DFT results

cubic elemental silicon (Si) in Fd-3m, 90° Shockley partial dislocation with an Pd interstitial, Burgers vector 1/6⟨112⟩, line along ⟨110⟩, glide plane (111), core structure: glide set, with the double-period reconstruction, one defect per 15.4 Å of line / DFT-r2SCAN / distance from Pd to its nearest atom (in the bulk, charge 0) 2.46 Å / Löwdin charge of Pd (in the bulk, charge 0) 0.43 e / relaxation volume (in the bulk, charge 0) 7.8 Å³
cubic metallic silver (Ag) in Fm-3m, Ag-site Pd impurity at the edge dislocation (b = 1/2⟨110⟩), b = 1/2⟨110⟩, line direction ⟨112⟩, slip plane (111), defect spacing of 9.9 Å along the line / DFT-PBEsol / distance from Pd to its nearest atom (in the bulk) 2.84 Å / Löwdin charge of Pd (in the bulk) -0.19 e